DFT results

- orthorhombic CuAsSe2 (Pna2_1, orthorhombic): r2SCAN+D3(BJ) formation energy -0.07 eV per atom; vs lab value: CuAsSe2 (phase not stated): formation enthalpy -73.8 kJ/mol (298 K, EMF)
- tetragonal Zr3In2Al (P4/mmm, tetragonal): BEEF-vdW (remark: doubtful: it includes the strain energy of another functional's geometry) formation energy -0.34 eV per atom
- rhombohedral Mg4Ag3Sn (R-3m, rhombohedral): MACE-MPA-0 (machine-learned potential) formation energy -0.21 eV per atom
- monoclinic BaSr4SnS6 (C2/m, monoclinic): SOGGA formation energy -1.83 eV per atom
- orthorhombic LaY3Sb3Bi (Immm, orthorhombic): hybrid DFT (HSE06) (remark: doubtful: it includes the strain energy of another functional's geometry) formation energy -1.35 eV per atom
- monoclinic La2Fe3CoAs2N2 (Cm, monoclinic): MACE-MPA-0 (machine-learned potential) formation energy -0.74 eV per atom
- rhombohedral AuSn2Bi (R-3m, rhombohedral): DFT-PBEsol formation energy -0.07 eV per atom
- monoclinic HfW3C4 (C2/m, monoclinic): r2SCAN+SOC (remark: doubtful: it includes the strain energy of another functional's geometry) formation energy -0.15 eV per atom
- tetragonal Zr2PtGe2 (P4/mbm, tetragonal): PET-OMat-S (machine-learned potential) formation energy -0.84 eV per atom
- monoclinic Zr4AsSeS4 (Cm, monoclinic): DFT (r2SCAN) formation energy -1.68 eV per atom
- monoclinic TiNiSnS3 (P2_1/m, monoclinic), two-dimensional (2D) nanosheet, 1L nanosheet: DFT (r2SCAN) (remark: doubtful: it includes the strain energy of another functional's geometry) formation energy -0.85 eV per atom
- orthorhombic BaMgLaBiO5 (Imm2, orthorhombic): hybrid DFT (HSE06) formation energy -2.50 eV per atom
- tetragonal AlGe2Sb (I-42d, tetragonal): DFT (r2SCAN) formation energy 0.01 eV per atom
- tetragonal Mn2B (dimanganese boride) (I4/mcm, tetragonal): optB86b-vdW (remark: doubtful: it includes the strain energy of another functional's geometry) formation energy -0.44 eV per atom; vs lab value: formation enthalpy -91.6 kJ/mol (tetragonal, 298 K)
- monoclinic NaO2Cl (C2/c, monoclinic): DFT (r2SCAN) formation energy -0.72 eV per atom; vs lab value: formation enthalpy -72.65 kcal/mol (298 K)
- tetragonal K4InBr4Cl (I4/m, tetragonal): PET-OMAD-S (machine-learned potential) formation energy -1.63 eV per atom